compound, space group, method, average Ga-site bond length (6 nearest neighbors) [Å]
monoclinic Sn₂BiGaSe₂S₃, "Cm, monoclinic", GGA-PBEsol, 2.723
monoclinic Y₆ScGaN₈, "P2/m, monoclinic", HSE, 2.307
monoclinic Ga₄Se₃S₂, "C2/m, monoclinic", r²SCAN, 2.625
monoclinic Ag₂BiGaSe₄, "C2/m, monoclinic", r²SCAN, 2.708
monoclinic GdY₃Ga₄O₁₂, "Pm, monoclinic", GGA-PBEsol, 1.991